Simulation summary

As₂MnPd₇ in I4/mmm by r²SCAN => volume-specific absorption cross-section σ_abs/V of a small sphere in H₂O (400–700 nm) 17 μm²/μm³, volume-specific absorption cross-section σ_abs/V of a small sphere in H₂O (700–1350 nm) 5.5 μm²/μm³